Within rev-vdW-DF2//r²SCAN+rVV10, the reaction Hf(OtBu)4 → Hf(OtBu)3* + OtBu* (Hf(OtBu)4 = tetrakis(tert-butoxo)hafnium) on clean Ru(0001) (simulation cell cross-section 1.57 nm²) (remark: not checked against measurements) is found to have a reaction energy to the adsorbed products relative to the separated reactants (annealed surface) of -2.49 eV.
Co(tmeda)(C2H4) adsorbed on Co(0001) (tmeda: tetramethylethylenediamine) was studied in rev-vdW-DF2, where its minimum Co-Co bond length between adsorbate and surface equals 2.27 Å, its nearest-neighbour C_ads–Co_surf distance equals 2.07 Å, its r(Co–C) within the adsorbate equals 2.19 Å, its max. C-C bond length (adsorbate) equals 1.51 Å, its r(Co–N) within the adsorbate equals 2.27 Å and its r(C–N) within the adsorbate equals 1.48 Å.
the initial complex formed between Zn(C2H5)2 and CH3OH in the gas phase before protolytic cleavage to Zn(C2H5)(CH3O) and C2H6 (in the singlet electronic state) was studied in ωB97X-D3(BJ), where its d(H–C) for the bond formed by the reaction equals 3.10 Å and its MBO of the H–C bond that forms in the reaction equals 0.00.
B diffusion along the bcc Mo Σ3[1-10](111) STGB was studied in RPBE (remark: the same calculation in r2SCAN missed its lab check), where its migration activation energy E_m of the B interstitial along [1-10] equals 1.75 eV and its migration activation energy E_m of the B interstitial along [11-2] equals 1.79 eV.